GaAlAsSb (P3m1) | DFT-HSE06 | calculated band gap 0.94 eV